Calculated properties

HSE06 hybrid DFT run on AgAu2Pd3Sn6 (C2/m), (100) surface plane, slab thickness = 13.2 Å finished: work function = 4.4 eV
DFT (PBEsol) run on Heusler Au2DyIn, (110) surface plane, slab thickness = 9.8 Å finished: work function = 3.8 eV
DFT (PBEsol) run on Au2Sc2Zn3, thin (100)-oriented layer, thickness t ≈ 9 Å (ordered-cell indices), Pt substitution at the outermost Au sites finished: work function = 3.6 eV
DFT (PBEsol) run on IrMg4Rh3 (R-3m), (10-10) surface plane, slab thickness = 5.0 Å finished: work function = 3.6 eV